Simulation summary

emplectite CuBiS2, (100) surface plane, 15.4 Å thick film by PET-OMat-S (machine-learned potential) -> surface energy per unit area 0.32 J/m^2
chalcostibite copper antimony disulphide, (100) surface plane, 15.0 Å thick film by PBE (remark: doubtful: it includes the strain energy of another functional's geometry) -> surface energy per unit area 0.41 J/m^2
InAl2Sb3 (P3m1, no. 156), (11-20) surface plane, 6.7 Å thick film by PBEsol -> surface energy per unit area 0.57 J/m^2
AuIn (P4/mmm), (110) surface, 13.4 Å film by r2SCAN (remark: doubtful: it includes the strain energy of another functional's geometry) -> surface energy per unit area 0.43 J/m^2
CsCl-type GdCd, (110) surface plane, 21.0 Å thick film by r2SCAN (remark: doubtful: it includes the strain energy of another functional's geometry) -> surface energy per unit area 0.95 J/m^2
Fe3Al2Si3 (P-1), (010) surface, 11.8 Å film by r2SCAN (remark: doubtful: it includes the strain energy of another functional's geometry) -> surface energy per unit area 2.01 J/m^2
TaMo (Cmmm, no. 65), (100) surface plane, 11.2 Å thick film by r2SCAN (remark: doubtful: it includes the strain energy of another functional's geometry) -> surface energy per unit area 3.46 J/m^2
ordered Hf0.75Ti0.25O2 (Immm, no. 71), (001) surface plane, 10.1 Å thick film by MACE-MPA-0 (machine-learned potential) -> surface energy per unit area 0.87 J/m^2